At the PBE level, C4Cr3Nb (space group No. 12) shows an enthalpy of formation of -0.04 eV per atom.

At the PBEsol level, a neutral vacant Si site (Va_Si) in GeSi3 (space group No. 148) (simulation box of 32 atoms) shows an average DOS within approximately ±0.4 eV of the Fermi level of 0.193 states/eV per atom.

At the PBEsol level, the (10-10) surface of C14 Be2V (space group P63/mmc) (3.8 Å film) shows an avg. NN distance rNN of 2.125 Å, a separation of the film's two opposite outermost atomic planes of 2.224 Å and a minimum atomic pair distance r_min of 2.071 Å.

According to PBEsol+D3, InS (010) (space group No. 58) (t_film = 16.0 Å) (remark: doubtful: it includes the strain energy of another functional's geometry) has a surface energy σ of 1.01 J m-2.

Measurements on Pd (fcc, Fm-3m) find a mean surface energy of 2.1 J/m². According to PET-OMAD-S (machine-learned potential), the (001) surface of Pd (space group Fm-3m) (9.7 Å film) has a surface energy σ of 1.77 J m-2.

At the PBE level, BiS2Sb3Te4 (010) (space group No. 8) (t_film = 6.3 Å) (remark: doubtful: the cells may differ in a second way, such as a distortion that only some of them made, so their differences needn't come from the stated change) shows an ionization energy of 4.25 eV.

According to PET-OMat-S (machine-learned potential), AsPTa2 (11-20) (space group No. 187) (t_film = 8.3 Å) has a surface energy σ of 2.04 J m-2.

At the PBE level, AuCuGe2 (10-10) (space group No. 164) (t_film = 3.4 Å) shows a surface energy σ of 0.52 J m-2.